Computed values

| crystal | system | method | remark | core-level Ir 4f7/2 binding energy (from the Fermi level, calibrated to one measured line) [eV] | core-level Ir 4f7/2 binding-energy shift (relative to the substrate's own line) [eV] | initial-state part of the Ir 4f7/2 shift (relative to the substrate's own line) [eV] | final-state (screening) part of the Ir 4f7/2 shift (relative to the substrate's own line) [eV] |
|---|---|---|---|---|---|---|---|
| Ir(111)-(2×2)-O (θ = 1/4, fcc sites) | surface Ir atom (bonded to 9 Ir, and to N of the adsorbate; 1.0 Å below the adsorbate-free surface's top heavy atom; one of 2 alike) beside intact adsorbed Hf(NMe2)4, areal coverage of 0.98 per square nanometer | r2SCAN ΔSCF on r2SCAN+rVV10 geometries | its lab check passed, but had no case like this | 60.46 | -0.35 | -0.46 | 0.11 |